Computed values

La2Pt3AgSi4 (P-4m2) by GGA-PBEsol → density of states within about 0.4 eV of the Fermi level 0.439 states/eV per atom, shear modulus (Hill average) 65.69 GPa, Young's modulus (Hill average) 171.5 GPa, elastic constant C11 239.0 GPa, elastic constant C12 80.87 GPa, elastic constant C13 115.2 GPa
VMoC (P3m1), (11-20) surface, 5.9 Å film by optB88-vdW → density of states within about 0.2 eV of the Fermi level 0.977 states/eV per atom
YRuRhSn (F-43m), (1 1 0) facet, 6.9 Å film by r²SCAN → density of states within about 0.2 eV of the Fermi level 0.571 states/eV per atom
Ti4RhAg (P4/mmm), (1 1 0) facet, 4.2 Å film by r²SCAN → mean distance to the nearest neighbour 2.596 Å, distance between the film's outermost nuclei 2.052 Å, shortest distance between two atoms 2.513 Å
Cd2Zn3STe4 (R3m), (11-20) surface, 8.6 Å film by HSE → calculated smallest direct gap 2.431 eV
GaAlBi2 (R3m), (11-20) surface, 4.5 Å film by r²SCAN → surface energy 0.4 J/m2
NaBa2RuO6, (110) film, about 12 Å thick, with N for the outermost O by r²SCAN → work function 4.7 eV
MgPb4Se5 (C2/m), (1 0 0) facet, 12.2 Å film by HSEsol → calculated smallest direct gap 1.511 eV
CaRuGa2 (R-3m), neutral Ca vacancy, 32-atom cell by GGA-PBEsol → density of states within about 0.4 eV of the Fermi level 0.542 states/eV per atom
In3PSb2 (P-3m1), neutral antimony-on-phosphorus antisite defect (SbP), 24-atom cell by MS-PBEl → density of states within about 0.4 eV of the Fermi level 0.481 states/eV per atom
Zr3O (R-3c), (10-10) facet, 8.1 Å film by r2SCAN+rVV10 → work function 3.2 eV
AgCu4Sn (F-43m) by vdW-DF-C09 → density of states within about 0.4 eV of the Fermi level 0.366 states/eV per atom
BaRhPtIn2 (P4/nmm), neutral missing platinum atom (VPt), 30-atom cell by r²SCAN → mean outward shift of the defect site's first shell of neighbours 0.033 Å, largest shift of a host atom 0.266 Å
BaMg2Au (Cmcm), (0 0 1) facet, 16.8 Å film by HSE → calculated band gap 0.0 eV
hafnium(III) nitride (P63/mmc), (10-10) facet, 10.8 Å film by HSE → density of states within about 0.2 eV of the Fermi level 0.304 states/eV per atom
LaIrRhAs2 (Cmme), P substituting for As (4-fold site), 1 in 12 by rev-vdW-DF2 → density of states within about 0.4 eV of the Fermi level 0.576 states/eV per atom